Simulation summary

DFT (r2SCAN) predicts that the recoil ejection of Cl from the surface of initially clean Cu(110) surface with Cl at a coverage of 1.4 × 10¹⁴ cm⁻² (momentum imparted along the outward normal to the topmost atom, Cl, held to the surface by 2 Cl-Cu bonds, 0.72 nm² surface cell at 0 K) (remark: this method missed its lab check on differences between elements' cohesive energies) has an energy cost of removing a neutral chlorine atom with all atomic positions fixed of 3.73 eV.

DFT (r2SCAN) gives the recoil ejection of H from the surface of Si(100)-(2×1), with one NH2 and one H on each dimer, and every NH2 on the same side of the row (outermost H coordinated to 1 N of the surface, kicked straight out along the normal, lateral cell area 1.18 nm², 0 K) (remark: this method missed its lab check on differences between elements' cohesive energies) an energy cost of removing a neutral hydrogen atom with all atomic positions fixed of 4.65 eV.

RPBE on r²SCAN geometries predicts that the recoil ejection of O from the surface of SiO2(101) (α-cristobalite) with a surface F density of 4.9 nm⁻² (outward normal impulse on the oxygen atom, bound to the surface via 2 silicon neighbors and recessed 1.42 Å from the highest atom, 1.63 nm² simulation cell at 0 K) (remark: not checked against measurements) has an energy cost of removing a neutral oxygen atom with all atomic positions fixed of 8.74 eV.

r²SCAN+rVV10 on r²SCAN geometries predicts that the recoil ejection of Hf from the surface of fluorinated monoclinic HfO2(001), with 7.6 bridging F per nm² (kick along the outward normal to the Hf atom, which has 4 Hf-O and 2 Hf-F bonds to the surface and lies 1.13 Å below the highest atom, 1.06 nm² cell at 0 K) (remark: not checked against measurements) has an energy cost of removing a neutral hafnium atom with all atomic positions fixed of 25.73 eV.